## Sc3Se2S2 [C2/m]
r2SCAN-L results
density of states within about 0.2 eV of the Fermi level: 0.315 states/eV per atom

## AgInSn3 [C2/m], (110) surface, 12.7 Å film
HSE06 hybrid DFT results
density of states within about 0.2 eV of the Fermi level: 0.317 states/eV per atom

## orthorhombic SnRh₂(001) [Pnma], 12.0 Å slab
DFT (PBEsol) results
density of states within about 0.2 eV of the Fermi level: 0.927 states/eV per atom

## Sn₂RhCa, film, in (001) orientation,, approx. thickness 15 Å, In instead of the outermost Sn
SCAN+rVV10 results
remark: doubtful
density of states within about 0.2 eV of the Fermi level: 0.479 states/eV per atom

## monoclinic MoWNbSe₆ [Cm]
r2SCAN+D3(BJ)-ATM results
density of states within about 0.2 eV of the Fermi level: 0.395 states/eV per atom

## AuAg4In [C2/m], (100) surface, 17.3 Å film
HSE06 hybrid DFT results
density of states within about 0.2 eV of the Fermi level: 0.255 states/eV per atom

## W₃Ta, film, in (010) orientation,, film thickness ~9 Å, {110}-oriented with respect to the parent cubic axes, Nb in place of the outermost Ta
r2SCAN meta-GGA results
density of states within about 0.2 eV of the Fermi level: 0.619 states/eV per atom

## SrCuPtGe2 [I-4m2], (100) surface, 6.4 Å film
r2SCAN meta-GGA results
remark: doubtful
density of states within about 0.2 eV of the Fermi level: 0.505 states/eV per atom